DFT results

compound & symmetry & system & theory & result \\
\hline
Cs3CrO8 & I-42m & - & TM & largest local spin magnetic moment μ_spin 1.150 Bohr magnetons; median optical transition energy 8.502 eV \\
Ba5SnS6 (barium tin sulfide) & C2/m, no. 12 & ε_biax = +1.5% in the (100) plane & HSE06 hybrid DFT & V/N 32.0 A^3/atom \\